DFT results

compound	symmetry	case	method	remark	result	measured
MgY2SiN4	I-42m, No. 121	-	DFT (LDA)	-	hole effective mass (harmonic mean over directions) 1.499 mₑ	-
MgCo2P2	I4/mmm, No. 139	-	SevenNet-l3i5 (machine-learned potential)	-	formation enthalpy -0.70 eV per atom	-
NbW3	Fm-3m, No. 225	-	DFT (LDA)	-	average DOS within approximately ±0.2 eV of the Fermi level 0.408 states/eV per atom; mean carrier speed at the Fermi energy 8.127 10⁵ m/s; Hill shear modulus 134.2 GPa; Young's modulus (Voigt–Reuss–Hill average) 350.5 GPa; elastic stiffness constant C11 515.1 GPa; elastic stiffness constant C12 192.5 GPa	-
Ga2Al2N3As	Cmm2, No. 35	-	PET-OMat-S (machine-learned potential)	without LO-TO splitting	ω_max(Γ) 565 cm-1	-
Cu2MgSiS3Te	Cm, No. 8	-	r²SCAN+rVV10	doubtful	hole effective mass (harmonic mean over directions) 0.833 mₑ	-
ZnPbTe2	P-4m2, No. 115	-	DFT-r2SCAN	-	volume per atom 37.1 Å^3/atom	-
Ga4N2PAs	I-42m	-	DFT-r2SCAN	-	lowest q = 0 optical phonon frequency ν_opt (minus sign if imaginary) 119.2 cm-1; Tr(κL)/3 at 300 K 26.08 W/mK; κ_lat ⊥ c at 300 K 26.27 W/mK; c-axis phonon thermal conductivity κph at T = 300 K 25.70 W/mK; directionally averaged lattice thermal conductivity at 300 K without isotope scattering 26.54 W/mK	-
SnSe	R-3m	-	DFT-HSE06	-	calculated VBM–CBM gap 0.24 eV	SnSe (B29, Pnma): band gap 0.88 eV
NaLiAu2Pb2Te4	P2	-1% uniaxial strain along [100]	DFT-r2SCAN	-	lowest q = 0 optical phonon frequency ν_opt (minus sign if imaginary) 19.39 cm-1	-
Hf3NbC2N2	P4/mmm	-	DFT-HSE06	-	calculated VBM–CBM gap 0.00 eV	-
Mg2Ge2PN3	C2	-	DFT-r2SCAN	-	mean nearest-neighbour (NN) distance of phosphorus for a coordination number of 4 2.343 Å; mean nearest-neighbour (NN) distance of nitrogen for a coordination number of 4 2.022 Å	-
CdHOBr	P63mc	+4.5% biaxial strain in the (0001) plane, other dimensions held	DFT-r2SCAN	-	strain energy 25.05 meV/atom; avg. in-plane stress (+ = tension) 4.906 GPa	-